DFT results

[DFT-PBEsol] RuSc3C4 (Immm, No. 71): density of states within about 0.2 eV of the Fermi energy = 0.354 states/eV per atom
[DFT-PBEsol] orthorhombic PtGe: density of states within about 0.2 eV of the Fermi energy = 0.242 states/eV per atom
[DFT (LDA)] ordered NbAs0.5P0.5 (Imm2, No. 44), (010) face, t_film = 8.4 Å: density of states within about 0.2 eV of the Fermi energy = 0.710 states/eV per atom
[DFT (r2SCAN)] NiCoSi2 (Pmn2_1, No. 31), (010) face, t_film = 5.2 Å: density of states within about 0.2 eV of the Fermi energy = 0.927 states/eV per atom
[DFT (LDA)] TaHfSe4 (P2/m, No. 10), nanosheet, 1L: density of states within about 0.2 eV of the Fermi energy = 0.399 states/eV per atom
[PBE+D3(BJ)] 1T-TiTe2 (P-3m1): density of states within about 0.2 eV of the Fermi energy = 0.470 states/eV per atom, average band velocity magnitude at E_F = 4.610 10⁵ m/s
[DFT-PBE] Au4Ag (Immm), (001) surface, 14.7 Å film: density of states within about 0.2 eV of the Fermi energy = 0.283 states/eV per atom
[DFT-PBEsol] MoTaN2, (10-10) thin film, film thickness ~7 Å: density of states within about 0.2 eV of the Fermi energy = 0.443 states/eV per atom
[rev-vdW-DF2] Hf2TiN3 (Immm), (001) surface, 18.7 Å film: density of states within about 0.2 eV of the Fermi energy = 0.488 states/eV per atom
[DFT (r2SCAN)] RuMo (P-6m2, No. 187), (11-20) face, t_film = 8.2 Å: density of states within about 0.2 eV of the Fermi energy = 0.891 states/eV per atom
[r2SCAN+SOC] Mo6C5 (C2/m), (110) surface, 4.4 Å film: density of states within about 0.2 eV of the Fermi energy = 0.711 states/eV per atom
[DFT-PBEsol] TaMoC2 (Imm2), (100) surface, 5.9 Å film: density of states within about 0.2 eV of the Fermi energy = 0.503 states/eV per atom
[DFT-PBEsol] Fe2Ru (Fmmm, No. 69): density of states within about 0.2 eV of the Fermi energy = 1.050 states/eV per atom, average band velocity magnitude at E_F = 3.310 10⁵ m/s, DOS spin polarization near E_F = 17.51 %, max. atomic spin moment m_s = 2.635 Bohr magnetons
[DFT (LDA)] CuCoSi2 (Pmn2_1, No. 31): density of states within about 0.2 eV of the Fermi energy = 0.389 states/eV per atom
[DFT-PBEsol] monoclinic CoGe: density of states within about 0.2 eV of the Fermi energy = 0.551 states/eV per atom
[optB88-vdW] C49-TiSi2: density of states within about 0.2 eV of the Fermi energy = 0.262 states/eV per atom